Calculations on a C atom (in C4H10AlO; bonded to 3 H and C; one of 2 alike) of reacted AlMe2(OiPr) (split into C4H10AlFO (with F from the slab, on F) and CH3 (on Si)) on β-Si3N4(0001) with 6.0 F and 6.0 NH per nm² (0.67 nm⁻² coverage) with PBEsol ΔSCF on r²SCAN+rVV10 geometries (remark: its lab check passed, but had no case like this; other products may be lower) yield a core-level C 1s binding energy (from the vacuum level of the adsorbate-free surface, calibrated to one measured line) of 289.46 eV.
With PBEsol ΔSCF on r²SCAN geometries, we obtain for Al on Zn's site next to interstitial O in InGaZnO4 (P2/m) (Ga and Zn ordered in rows, charge -1, on the O site with 2 Ga at 1.89 to 1.90 Å and 2 Zn at 1.99 to 2.34 Å, atom: Al with 6 O at 1.76 to 2.27 Å, part of the defect) (remark: such values missed their lab check, which had only other elements) a core-level Al 2p binding-energy shift (relative to Al on Ga's site at charge 0) of -1.14 eV.
Calculations on the neutral loss of F from rearranged gaseous InHF2⁺ yielding the fragment ion InHF⁺ with ωB97M-V//ωB97X-D3(BJ) (remark: not checked against measurements) yield a dissociation energy at 0 K of 3.52 eV.
With DD-PBE0, we obtain for substitutional Cl at the O site in a-InGaZnO with In:Ga:Zn = 1:3:6 (on a host O site, original nearest neighbours Ga (1.82 Å), Ga (1.83 Å) and Zn (1.98 Å)) (remark: a learned potential made the glass; not checked against measurements; one site in one model) a reaction energy of filling the O vacancy (negative if favourable) (from ½Cl2, charge 0 when empty and +1 when filled, Fermi level at the conduction band minimum) of -0.18 eV and a reaction energy of filling the O vacancy (negative if favourable) (from ½Cl2, charge +2 when empty and +1 when filled, Fermi level at the conduction band minimum) of -2.51 eV.
With r²SCAN+rVV10//rev-vdW-DF2, we obtain for SiClCH3 on the (0001) surface of ruthenium (remark: the same calculation in rev-vdW-DF2 missed its lab check) a formation energy (against CH4(g), SiH4(g), HCl(g) and H2(g)) of -2.77 eV.
Calculations on the aqueous equilibrium [Mn(NH2OH)(H2O)5]²⁺ ⇌ [Mn(NH2OH)(OH)(H2O)4]⁺ + H⁺ (ligand, in any protonation state: hydroxylamine) with ωB97M-V/SMD//B3LYP-D4 with no outer waters and a literature proton hydration energy (remark: this method missed its lab check; the method's mean absolute error on like measurements is 4.1 log units) yield a pKa at 25 °C of 5.8 and a standard Gibbs energy of reaction at 25 °C of 33.3 kJ/mol.
Calculations on a Rh adatom on Mo(110) with RPBE (remark: the same calculation in r2SCAN+rVV10 missed its lab check on metal adatoms) yield an adsorption energy from the free atom (negative if bound) of -5.458 eV.
Calculations on a surface Ti atom (bonded to 7 Si, and to O of the adsorbate; 0.1 Å above the adsorbate-free surface's top heavy atom) beside intact adsorbed AlMe2(OiPr) on clean C54-TiSi2(001) (0.64 nm⁻² coverage) with r²SCAN+rVV10 (remark: the thin slab distorts; the surface is metastable, as it has a lower form; a bond of the surface opens) yield a shortest bond length Ti-Si of 2.53 Å, a longest bond length Ti-Si of 2.84 Å and a bond length Ti-O (to the adsorbate) of 2.08 Å.
With LAK on r²SCAN geometries, we obtain for an H atom (neighbours Zn at 1.65 Å (which has 3 O), Zn at 1.65 Å (3 O); nearest O at 2.65 and 3.00 Å) at an O vacancy holding one H (charge -1; as H on metal; the missing O was bonded to 1 Ga and 2 Zn; nearest metals Zn at 2.0 Å, Zn at 2.0 Å, Ga at 2.1 Å, In at 2.6 Å and Ga at 3.3 Å) in amorphous mixed oxide of indium, gallium and zinc in the atomic proportions 5:1:3 (remark: such values missed their lab check, which had only other elements; a learned potential made the glass; metals trap two of the electrons, and in HSE06 such forms are almost never as stable as charge +1) a quadrupole coupling C_Q of ²H of 0.088 MHz and a field-gradient asymmetry η of 0.13.
With optB88-vdW//rev-vdW-DF2, we obtain for the reaction cyclo[CCHCHCHCH]* → CHCHCHCHC* on Al/Ir-terminated IrAl(110) (remark: not checked against measurements) a reaction energy (each species adsorbed separately) of 0.30 eV.
Calculations on a surface O atom (bonded to H, and to S of the adsorbate; accepting an H bond from O, donating an H bond to O; 0.5 Å above the adsorbate-free surface's top heavy atom) beside reacted atomic S (turned into HOS (with OH from the slab, on Si)) on low-cristobalite SiO2 (101) facet terminated by single silanols at 4.9/nm² (0.61 nm⁻² coverage) with r²SCAN on r²SCAN+rVV10 geometries (remark: other products may be lower) yield a Bader charge of O (ground state) of -1.22 e and a Bader charge of O (with the core hole, counting its charge) of -0.76 e.
Calculations on a neutral Ar atom interacting with a neutral Cr atom in vacuum (lowest state found, E_int/V_nn, with V_nn the nuclear repulsion energy) with scalar-relativistic r²SCAN (remark: not checked against measurements) yield a screening function (0.5 Å apart) of 0.0706, a screening function (0.6 Å apart) of 0.0500, a screening function (0.7 Å apart) of 0.0347, a screening function (0.8 Å apart) of 0.0234, a screening function (0.9 Å apart) of 0.0165 and a screening function (1 Å apart) of 0.0123.